First-principles data

compound, system, theory, remark, result
wet etching of the Si-C bond of SiF3-CH=CH2 by OH⁻ (cluster for a low-k film before or after plasma treatment), "plus 3 explicit H2O, etchant conc. 1 M, proceeding associatively", ωB97M-V/C-PCM//B3LYP-D4, "this method missed its lab check; no saddle was found, so a constrained structure stands in for it; in ωB97M-V/SMD it lies below a neighboring minimum, so is no barrier from that side", "Gibbs energy of the first transition state relative to the separated reactants (Si-O forms and H transfer, 25 °C) 39.0 kJ/mol"
"aqueous SiH2(OH)-SnH3 + F⁻ reaction (Si–Sn cleavage, SiGeSn cluster model)", "plus 3 explicit H2O, etchant conc. 1 M, proceeding associatively", ωB97M-V/SMD//B3LYP-D4, "this method missed its lab check; no saddle was found, so a constrained structure stands in for it", "Gibbs energy of the first transition state relative to the separated reactants (Si-F forms, 25 °C) 35.0 kJ/mol"
"solution-phase oxidation by HO2⁻ of the Si–Ge linkage in SiH2(GeH3)–GeH3 (a cluster mimicking SiGe, with water as solvent)", "without extra explicit H₂O, c(etchant) = 1 mol/L, stepwise oxidation route", ωB97M-V/SMD//B3LYP-D4, "this method missed its lab check; no saddle was found, so a constrained structure stands in for it; with so few waters the separated reactants lie too high, so the etchant seems too reactive", "Gibbs energy of the first transition state relative to the separated reactants (Si-O forms, 25 °C) 27.9 kJ/mol"
"Si–O bond scission in Si(OSiH3)(OH)2-OSiH3, a molecular model of SiO2, via acidic hydrolysis with H3O⁺ in water", "plus 6 explicit H2O, etchant conc. 1 M, proceeding associatively", r²SCAN-D4/SMD//B3LYP-D4, "this method missed its lab check; in ωB97M-V/SMD it lies below a neighboring minimum, so is no barrier from that side; probably too high, as the hydronium must stay beside the bond", "Gibbs energy of the first transition state relative to the separated reactants (Si-O forms, 25 °C) 69.1 kJ/mol; Gibbs energy of the third transition state relative to the separated reactants (Si-O breaks and H transfer, 25 °C) 70.7 kJ/mol"
cleavage of the Si–O bond by H2SO4 in water for the SiF3-OSiH3 cluster model of SiO2, "associative mechanism, 3 additional explicit waters, preformed etchant complex at 1 mol/L", PBE0-D3(BJ)/SMD//B3LYP-D4, this method missed its lab check, "Gibbs energy of the first transition state relative to the separated reactants (Si-O forms, 25 °C) 45.4 kJ/mol; Gibbs energy of the first intermediate relative to the separated reactants (adduct, 25 °C) 39.6 kJ/mol"
cleavage of the Sn–O bond by the oxygen atom of NH2OH in a Sn(OH)3-OSn(OH)3 cluster representing SnO2 in water, "plus 3 explicit H2O, etchant conc. 1 M, route beginning with attachment of the incoming group to the metal", r²SCAN-D4/SMD//B3LYP-D4, "this method missed its lab check; includes the metal's uptake of water; the metal may hold too few waters; forms with a further bridge, which can be much lower, were left out", "Gibbs energy of the first transition state relative to the separated reactants (Sn-O forms and H transfer, 25 °C) -95.4 kJ/mol; Gibbs energy of the intermediate relative to the separated reactants (with the bond whole and a new group other than water on the metal, 25 °C) -123.1 kJ/mol; Gibbs energy of the second transition state relative to the separated reactants (Sn-O breaks, 25 °C) -82.9 kJ/mol; Gibbs energy of the product complex relative to the separated reactants (25 °C) -84.0 kJ/mol"
aqueous cleavage of the Si-As bond of SiF3-AsH2 (a cluster model of arsenic-doped silicon) by F⁻, "plus 3 explicit H2O, etchant conc. 1 M, proceeding associatively", PBE0-D3(BJ)/SMD//B3LYP-D4, "this method missed its lab check; no saddle was found, so a constrained structure stands in for it", "Gibbs energy of the first transition state relative to the separated reactants (Si-F forms, 25 °C) 33.6 kJ/mol"
"aqueous Si(OSiH3)2F-OSiH3 + OH⁻ reaction (Si–O cleavage, SiO2 cluster model)", "plus 3 explicit H2O, etchant conc. 1 M, proceeding associatively", r²SCAN-D4/SMD//B3LYP-D4, "this method missed its lab check; no saddle was found, so a constrained structure stands in for it", "Gibbs energy of the first transition state relative to the separated reactants (Si-O forms, 25 °C) 35.1 kJ/mol"
reaction of water with SiF3–CH2Si(OH)3 (model compound for SiC or SiCO) that cleaves the Si–C linkage in aqueous solution, "associative mechanism, in pure water, 3 extra water molecules treated explicitly", r²SCAN-D4/SMD//B3LYP-D4, "this method missed its lab check; no saddle was found, so a constrained structure stands in for it", "Gibbs energy of the first transition state relative to the separated reactants (Si-O forms, 25 °C) 17.7 kJ/mol"
"the aqueous cleavage of the Si-Si bond of Si(OH)F-Si on an edge of a ten-atom cage cut from silicon and capped with H, as on a (100) face (a cluster model of silicon) by F⁻ with NH4⁺", "3 further explicit waters, etchant at 1 mol/L, its parts already together, associative path", r²SCAN-D4/SMD//B3LYP-D4, "this method missed its lab check; in ωB97M-V/SMD it lies below a neighboring minimum, so is no barrier from that side", "Gibbs energy of the first transition state relative to the separated reactants (Si-F forms, 25 °C) 18.3 kJ/mol"
"aqueous Ga(OH)2(H2O)-NHGa(OH)2(H2O) + F⁻ reaction (Ga–N cleavage, GaN cluster model)", "plus 3 explicit H2O, etchant conc. 1 M, route beginning with attachment of the incoming group to the metal", ωB97M-V/SMD//B3LYP-D4, "this method missed its lab check; includes the metal's uptake of water; the metal may hold too few waters; forms with a further bridge, which can be much lower, were left out", "Gibbs energy of the first transition state relative to the separated reactants (Ga-F forms, 25 °C) 16.7 kJ/mol"
aqueous oxidation of the Ge-Ge bond of Ge(OGeH3)2(GeH3)-GeH3 (a cluster model of germanium under its native oxide) by H2O2, "extra explicit H2O: 3, etchant: 1 mol/L, reaction type: multistep oxidation", ωB97M-V/SMD//B3LYP-D4, "this method missed its lab check; in ωB97M-V/SMD it lies below a neighboring minimum, so is no barrier from that side", "Gibbs energy of the first transition state relative to the separated reactants (Ge-O forms and 2 H transfers, 25 °C) 86.5 kJ/mol"